r2SCAN predicts that AuYOTe (space group P4/nmm) has a formation energy per atom of -1.9 eV/atom.
r2SCAN gives V3AsO9 (space group Cc) a stiffness coefficient c11 of 28.6 GPa, a stiffness coefficient c12 of 8.5 GPa, a stiffness coefficient c13 of 2.8 GPa, a stiffness coefficient c22 of 27.0 GPa, a stiffness coefficient c23 of 3.2 GPa and a stiffness coefficient c33 of 11.4 GPa.